DFT results

* Re4S5Se3 (Pm), -4.5% biaxial strain in the (001) plane: PBE+D3(BJ) mean density of states in a window of roughly ±0.4 eV centred on E_F 0.290 states/eV per atom, strain energy E_s 59.32 meV per atom, average in-plane stress (tensile positive) -11.75 GPa